Computed values

Q: What does transition-state theory on r2SCAN+rVV10 (no better than guessing on published processes) give for the initial uptake of MoO2Cl2 after the inhibitor pyridine (100 Pa; a full layer wherever it stays) on clean Mo(110) vs. amorphous Ta2O5 with 4.7 OH/nm² (precursor supplied at 10 Pa) (remark: this method missed its lab check on sticking probabilities; first steps on ideal surfaces, not a film's selectivity; one patch of a glass that a learned potential made; the slab has a lower form; this approach missed its lab check on selectivity; uptake on Mo(110) is rough; uptake on Ta2O5 may be too high)?
A: The base-10 logarithm of the uptake rate on Mo(110) relative to Ta2O5 at 250 °C is 0.0, the base-10 logarithm of the uptake rate on Mo(110) relative to Ta2O5 at 400 °C is -0.1 and the base-10 logarithm of the uptake rate on Mo(110) relative to Ta2O5 at 550 °C is -0.3.